Simulation summary

reaction Mo(CH2CHCH)Cp(CO)2* → MoCp(CO)2* + CH2CHCH* on Mo(110)
functional: harmonic transition-state theory on RPBE//rev-vdW-DF2
log10 of the forward rate constant in s⁻¹ (200 °C): 8.9
log10 of the forward rate constant in s⁻¹ (300 °C): 9.7
log10 of the forward rate constant in s⁻¹ (400 °C): 10.3
log10 of the backward rate constant in s⁻¹ (300 °C, per site at unit coverages): 3.3

reaction Ru(dmbd)(CO)* → Ru(dmbd)* + CO* on Ru(0001), dmbd: 2,3-dimethylbutadiene
functional: harmonic transition-state theory on optB88-vdW//rev-vdW-DF2
remark: the same calculation in rev-vdW-DF2 missed its lab check on barriers
log10 of the forward rate constant in s⁻¹ (200 °C): 10.5
log10 of the forward rate constant in s⁻¹ (300 °C): 11.1
log10 of the forward rate constant in s⁻¹ (400 °C): 11.4
log10 of the backward rate constant in s⁻¹ (300 °C, per site at unit coverages): 9.2